First-principles data

## Mg$_{13}$BeSn$_{13}$SiP$_{28}$ (P1)
r²SCANh results
net magnetization: 0.00 Bohr magnetons per atom

## Ir6ZnGa5 (Immm), (100) surface
r2SCAN results
remark: on (100), nearest to Ir and Zn
r²SCAN barrier height ΔE‡ for dissociating adsorbed H$_{2}$O: 0.81 eV
r²SCAN barrier height E$_{b}$ for dissociative chemisorption of gaseous H$_{2}$O: 0.43 eV
transition-state energy E$_{TS}$ for dissociative adsorption of H$_{2}$O (r²SCAN): 0.43 eV